Calculated properties

crystal	case	functional	remark	steady coverage at thermodynamic equilibrium under 10 Pa NH3 at 200 °C [per nm²]	steady coverage at thermodynamic equilibrium under 10 Pa NH3 at 300 °C [per nm²]	steady coverage at thermodynamic equilibrium under 10 Pa NH3 at 400 °C [per nm²]
NH3-covered Al/Cu-terminated η2-CuAl(001) surface (axes b < c < a)	simulation cell of 1.23 nm² in the surface plane	harmonic free energies on rev-vdW-DF2	not checked against measurements; rough, and ignores reactions	0.0	0.0	0.0